DFT results

According to DFT (r2SCAN), Hf1 O8 Si1 Zr2 in Amm2 (remark: doubtful) has a directionally averaged hole effective mass (harmonic mean) of 2.418 m0.
According to WC, wurtzite MgSe in P63mc (+5.4% shear strain between [0001] and [11-20]) has a directionally averaged hole effective mass (harmonic mean) of 0.519 m0.
According to DFT-PBEsol, ordered Ge1.5Si1.5N4 in C2 (-3% biaxial strain in the (001) plane) (remark: doubtful) has a directionally averaged hole effective mass (harmonic mean) of 1.237 m0.
According to DFT (r2SCAN), Ca4 Hf1 N4 in P-1 (+2% biaxial strain in the (100) plane) has a directionally averaged hole effective mass (harmonic mean) of 2.293 m0, an energy difference ΔE with respect to the unstrained lattice of 6.744 meV per atom and a mean in-plane normal stress in the tension-positive convention of 3.322 GPa.
At the PBEsol+D3(BJ) level, ordered Na0.5Li0.5S in P6_3/mmc (remark: doubtful) shows a directionally averaged hole effective mass (harmonic mean) of 0.840 m0.
According to DFT-PBE, S5 Se1 Zn6 in P3m1 has a directionally averaged hole effective mass (harmonic mean) of 0.419 m0.
According to DFT (r2SCAN), ordered Si0.5Ge2.5N4 in Pm (+1.5% biaxial strain in the (010) plane, other dimensions held) (remark: doubtful) has a directionally averaged hole effective mass (harmonic mean) of 3.640 m0 and an energy difference ΔE with respect to the unstrained lattice of 8.161 meV per atom.
According to DFT-PBEsol, Hf2 O6 Sn1 Sr1 in P4/mmm (remark: doubtful) has a directionally averaged hole effective mass (harmonic mean) of 1.892 m0.
According to DFT (LDA), scandium tantalate (ScTaO4) in P-4m2 (at 2.5 GPa) has a directionally averaged hole effective mass (harmonic mean) of 1.155 m0.
According to rev-vdW-DF2, ordered W0.75Mo0.25Se2 in Pmm2 (+0.8% uniaxial strain along [100]) has a directionally averaged hole effective mass (harmonic mean) of 0.916 m0, an energy difference ΔE with respect to the unstrained lattice of 0.642 meV per atom and a longitudinal stress in uniaxial tension (+) or compression (−) of 1.342 GPa.
At the rVV10 level, ordered W0.25Mo0.75O3 in Pm (-0.75% uniaxial strain along [100]) shows a directionally averaged hole effective mass (harmonic mean) of 1.761 m0, an energy difference ΔE with respect to the unstrained lattice of 0.366 meV per atom and a longitudinal stress in uniaxial tension (+) or compression (−) of -1.240 GPa.
At the DFT-PBE level, S1 Se1 Te1 Zn3 in P3m1 (-1.5% biaxial strain in the (0001) plane) (remark: doubtful: the gap is so narrow that the bands may be inverted) shows a directionally averaged hole effective mass (harmonic mean) of 0.200 m0.
At the WC level, aluminum niobate (AlNbO4) in P-4m2 (remark: doubtful) shows a directionally averaged hole effective mass (harmonic mean) of 1.032 m0.
At the DFT-PBEsol level, Ge2 Hf1 O8 Zr1 in I-4 (+0.75% biaxial strain in the (001) plane) (remark: doubtful) shows a directionally averaged hole effective mass (harmonic mean) of 4.535 m0.
At the optB86b-vdW+U level, Ge3 O8 Ti1 in C2/m shows a directionally averaged hole effective mass (harmonic mean) of 1.505 m0.
At the PBE+D3(BJ) level, tungsten triselenide (WSe3) in P4/ncc (-1.5% biaxial strain in the (001) plane, other dimensions held) (remark: doubtful: the gap is so narrow that the bands may be inverted) shows a directionally averaged hole effective mass (harmonic mean) of 0.538 m0.
According to rVV10, Ge1 Hf1 N2 in R-3m has a directionally averaged hole effective mass (harmonic mean) of 0.256 m0.
At the PBE+D3(BJ) level, Hf3 S5 Se3 Zr1 in Cm (-0.5% biaxial strain in the (100) plane) shows a directionally averaged hole effective mass (harmonic mean) of 0.256 m0, an energy difference ΔE with respect to the unstrained lattice of 0.521 meV per atom and a mean in-plane normal stress in the tension-positive convention of -0.760 GPa.
At the GLLB-SC level, Cl2 F2 Pb1 Sn1 in P4mm shows a directionally averaged hole effective mass (harmonic mean) of 1.211 m0.
At the mBJ level, ordered Ge0.2Si0.8 in R3m (-1% biaxial strain in the (10-10) plane) (remark: doubtful: the run may have ended in a false, metastable or unconverged electronic or spin state) shows a directionally averaged hole effective mass (harmonic mean) of 0.244 m0.
At the DFT-PBEsol level, SnGe3Si2N8 in Pm (+3% biaxial strain in the (001) plane, other dimensions held) (remark: doubtful) shows a directionally averaged hole effective mass (harmonic mean) of 1.395 m0.
According to DFT-PBE, Cd1 O4 Sn2 Zn1 in P4mm has a directionally averaged hole effective mass (harmonic mean) of 0.508 m0.
According to DFT-PBEsol, a sheet of Bi4Sb2S9 (remark: doubtful) has a directionally averaged hole effective mass (harmonic mean) of 1.154 m0.
At the PBEsol+D3(BJ) level, InGaSe2 in R3m shows a directionally averaged hole effective mass (harmonic mean) of 0.121 m0.
According to DFT (r2SCAN), wurtzite cadmium sulfide has a directionally averaged hole effective mass (harmonic mean) of 0.404 m0. When it is measured, the hole mass is 0.8 m_e (300 K).
At the DFT (r2SCAN) level, ZrTi3O8 in P-4m2 (-2.4% biaxial strain in the (110) plane) (remark: doubtful) shows a directionally averaged hole effective mass (harmonic mean) of 1.946 m0.
According to PW91, Sc2Y2Al3N7 in Cm has a directionally averaged hole effective mass (harmonic mean) of 0.469 m0.
At the DFT (r2SCAN) level, ordered Mg0.75Zn0.25S in C2/m (remark: doubtful) shows a directionally averaged hole effective mass (harmonic mean) of 0.729 m0.
According to LAK, Al1 B1 N2 in P3m1 has a directionally averaged hole effective mass (harmonic mean) of 0.816 m0.
According to DFT-PBEsol, O6 Pb2 Sn1 Zr1 in Amm2 has a directionally averaged hole effective mass (harmonic mean) of 0.635 m0.
At the DFT-PBEsol level, Mg1 O3 Zn2 in Cm shows a directionally averaged hole effective mass (harmonic mean) of 0.658 m0.
According to rev-vdW-DF2, Al2 Ga3 N6 Y1 in Cm has a directionally averaged hole effective mass (harmonic mean) of 1.161 m0.